DFT results

## CaInSeS in R3m, on the lattice of CaYSeS
r²SCAN results
min. optical phonon freq. at Γ (imag. as negative): 89.71 cm^-1

## orthorhombic CsAuS in Cmcm, orthorhombic
PBEsol+D3(BJ) results
volume: 30 Å^3/atom

## monoclinic BaCa3Zn4Ge4 in C2/m, monoclinic, -2.4% uniaxial strain along [001], other dimensions held
PBEsol results
average DOS within approximately ±0.4 eV of the Fermi level: 0.258 states/eV per atom
energy difference ΔE with respect to the unstrained lattice: 5.917 meV/atom
longitudinal stress in uniaxial tension (+) or compression (−): -3.621 GPa

## Ge2Si3C3 in Pm
r2SCAN+SOC results
E_f: 0.3 eV/atom

## rhombohedral CdZn3S3Se in R3m, rhombohedral, +1.5% shear strain between [0001] and [11-20]
HSE06 results
remark: without LO-TO splitting
highest-frequency Γ mode without LO–TO splitting: 337 cm^-1

## Sc2O2Se in P-3m1
LDA results
effective mass of electrons: 0.75 m₀

## cubic ScCo2Zr in Fm-3m, cubic
r²SCAN results
magnetic moment per atom: 0.3 μB per atom

## tetragonal AgIn2BiS2 in I-4m2, tetragonal
r²SCAN results
average DOS within approximately ±0.2 eV of the Fermi level: 0.110 states/eV per atom

## Pd (palladium), +3.6% uniaxial strain along [110]
PBEsol results
average DOS within approximately ±0.2 eV of the Fermi level: 2.133 states/eV per atom
mean Fermi speed: 3.049 10⁵ m/s
intraband plasma frequency ω_p (isotropic average): 7.545 eV
⟨ρλ⟩ (orientational average): 4.021 10⁻¹⁶ Ω m²
energy difference ΔE with respect to the unstrained lattice: 6.682 meV/atom
longitudinal stress in uniaxial tension (+) or compression (−): 3.466 GPa
measured: unstrained Pd (Fm-3m): plasma energy = 6.5 eV (crystalline, Drude range up to 0.16 eV, damping 0.16 eV, optical)

## NiPtF6 in R-3, +1.5% biaxial strain in the (10-10) plane, other dimensions held
HSE06 results
remark: without LO-TO splitting
highest-frequency Γ mode without LO–TO splitting: 637 cm^-1

## orthorhombic Ba4SeTe3 in Pmmm, orthorhombic, -2.4% biaxial strain in the (001) plane
r²SCAN results
maximum first-shell Te–neighbour separation r_max: 3.565 Å
out-of-plane strain normal to (001): 1.794 %

## Si2SSe3 in C2
PET-OMat-S (machine-learned potential) results
remark: without LO-TO splitting
highest-frequency Γ mode without LO–TO splitting: 483 cm^-1

## trigonal BaCa2Bi2 in P-3m1, trigonal
revM11 results
computed band gap: 5.4 eV

## monoclinic Ti4TaWAl6 in C2/m, monoclinic
HSE06 results
average DOS within approximately ±0.4 eV of the Fermi level: 0.496 states/eV per atom
Voigt–Reuss–Hill shear modulus: 79.25 GPa
Hill-averaged Young's modulus: 200.4 GPa
highest Γ-point phonon frequency of the simulation cell: 344.7 cm^-1
Ti2TaAl3–Ti2WAl3 mixing energy (Cmmm endmembers as reference): 7.743 meV/atom
VRH Poisson's ratio: 0.264

## rhombohedral TeS2 (tellurium disulfide) in R-3m, rhombohedral, +2.4% uniaxial strain along [11-20]
rev-vdW-DF2 results
energy difference ΔE with respect to the unstrained lattice: 3.296 meV/atom
longitudinal stress in uniaxial tension (+) or compression (−): 1.755 GPa

## rhombohedral LuZnPO in R-3m, rhombohedral, -0.8% uniaxial strain along [1-100]
r²SCAN results
remark: without LO-TO splitting
highest-frequency Γ mode without LO–TO splitting: 490 cm^-1